DFT results

Calculations on I4/mcm W5Si3(110) on Pm-3m Ba3SnO(110) with r2SCAN+rVV10 yield a work of separation of 1.36 J/m^2, a shortest nearest-neighbor distance across the interface of 2.64 Å and a contact potential across the interface of 3.30 eV.